Calculated properties

DFT (PBEsol) gives a tetragonal Ir-Rh compound Ir₄Rh₃(001) slab (space group #139) (13.3 Å film) a surface energy of 2.73 J/m2. HSEsol+SOC gives a tetragonal ordered Ge₀.₂₅Si₀.₇₅(110) slab (space group #122) (7.8 Å film, hydrogen-capped) an electron affinity of 3.25 eV. DFT (PBEsol) predicts that Ga substituting for Sn in Ba2ZrSnO6 (space group Fm-3m) (1 in 4) (remark: doubtful) has a net spin moment of the cell of 0.294 μB and a largest spin moment on one atom of 0.028 μB. DFT (r2SCAN) gives Co on the Ir site (Co_Ir) in tetragonal Ti₂IrSi₂ (titanium iridium silicide) (space group #127) (1 in 8) a density of states within about 0.4 eV of the Fermi level of 0.464 states/eV per atom. HSE03 predicts that TaW6 (space group I4/mmm) has a calculated band gap of 0.00 eV. DFT (r2SCAN) gives cubic Mg-Pt-In compound MgPtIn (space group #216) a bulk modulus of 92 GPa. HISS predicts that a rhombohedral Ta-Al compound Ta₆Al₇(101̄1) slab (space group #166) (13.1 Å film) has a calculated band gap of 0.00 eV. OFR2 predicts that ZrVS4 (space group Pc) has a density of states within about 0.4 eV of the Fermi level of 0.258 states/eV per atom, a spin polarisation near the Fermi level of 80.04 % and a largest spin moment on one atom of 1.244 μB. hybrid DFT (HSE06) predicts that tetragonal LuScNb₂Si₂ (lutetium scandium niobium silicide) (space group #99) has a calculated band gap of 0.00 eV. BEEF-vdW predicts that monoclinic SnReS₃Se (space group #12) has a density of states within about 0.4 eV of the Fermi level of 0.289 states/eV per atom. hybrid DFT (HSE06) predicts that Ge on the Ni site (Ge_Ni) in 2H-barium nickel trioxide (1 in 6) has a lattice constant a of 5.664 Å, a lattice constant c of 4.798 Å, a mean distance from the doped site to its 6 nearest neighbours of 1.894 Å and a change in volume per atom of 1.176 %. PBEsol+DMFT gives tetragonal RuCo₂GeSi₂ (space group #99) a largest lasting moment of a d shell in the paramagnet of 0.297 μB, a largest instantaneous moment of a d shell of 1.410 μB and a mass enhancement of the quasiparticles of 1.389. DFT-LDA predicts that hexagonal Hf₄ZnInC₂ (hafnium zinc indium carbide) (space group #187) has a density of states within about 0.4 eV of the Fermi level of 0.504 states/eV per atom. BLYP gives a thin (001)-oriented layer of Co-Ni-Al compound CoNi₂Al₂ (about 7 Å thick (on the ordered crystal's own axes), with Cu for the outermost Ni) a net magnetic moment of 0.04 μB/atom. hybrid DFT (HSE06) predicts that a neutral He interstitial defect (Heᵢ) in monoclinic MnRh₂TeO₈ (space group #10) (24-atom cell) has a density of states within about 0.4 eV of the Fermi level of 0.030 states/eV per atom, a spin polarisation near the Fermi level of 11.46 %, a net spin moment of the cell of 6 μB and a largest spin moment on one atom of 2.815 μB. HSE06+D3 gives In2TeS4 (space group C2/m) a calculated band gap of 1.72 eV.